First-principles data

According to GGA-PBEsol, neutral antisite Hf on the Y sublattice (Hf(Y)) in tetragonal Y2HfIr3 (P4/mmm) (supercell of 24 atoms) has an electronic DOS in a window of about ±0.4 eV centered on the Fermi energy of 0.581 states/eV per atom.
At the SG4 level, Nb2Si2BiSb (P4mm) shows an electronic DOS in a window of about ±0.4 eV centered on the Fermi energy of 0.281 states/eV per atom.